First-principles data

Q: What does r2SCAN+rVV10 give for SrLaPd in Cmcm, No. 63?
A: The Bader partial charge averaged over Sr sites is 0.78 e, the Bader partial charge averaged over La sites is 0.72 e and the Bader partial charge averaged over Pd sites is -1.50 e.

Q: What does DFT-r2SCAN give for Cs<sub>4</sub>CaF<sub>5</sub> in I4/m, No. 87?
A: The absolute value of eQV_zz/h at the calcium nucleus is 0.375 MHz and the highest pure quadrupole resonance frequency of calcium is 0.080 MHz.

Q: What does r2SCAN+rVV10 give for Ba<sub>7</sub>B<sub>4</sub>Se<sub>13</sub> in C2/c, No. 15?
A: The shortest B–Se distance is 1.95 Å and the shortest Ba–Se distance is 3.19 Å.

Task: estimate the DFT-r2SCAN result for Zr<sub>5</sub>GaSi<sub>3</sub> in P6<sub>3</sub>/mcm, No. 193.
Answer: reflectivity at 450 nm 46 %, reflectivity at 550 nm 51 %, reflectivity at 633 nm 51 % and reflectivity at 650 nm 52 %